* Ba2Ag4Sn3Bi (P-4m2): DFT-r2SCAN calculated band gap 0.00 eV
* Cd3PI2Br (Pm): DFT-HSE06 calculated band gap 2.19 eV
* C5H6MnN2O6 (P21/c): DFT-HSE06 calculated band gap 4.02 eV
* CrAgTe₂ (R3m): DFT-HSE06 calculated band gap 0.47 eV
* Au₇La₃Ge₄ (C2/m): DFT-HSE06 calculated band gap 0.00 eV
* rhombohedral perovskite NiPrO₃: r2SCAN+U (remark: 4f levels left out) calculated band gap 0.00 eV
* BaCaTe2 (R3m): DFT-HSE06 calculated band gap 2.28 eV
* NaTaVO5 (C2/c): DFT-HSE06 calculated band gap 2.29 eV
* BaB₅O₇F₃ (Cmc2₁): DFT-HSE06 calculated band gap 8.48 eV
* Rh₃YAs (I4mm): DFT-r2SCAN calculated band gap 0.00 eV
* C₁₂H₁₈N₄O (P1̄): r2SCAN+rVV10 calculated band gap 4.82 eV
* GaSr₃N₃ (R3m): DFT-r2SCAN calculated band gap 1.35 eV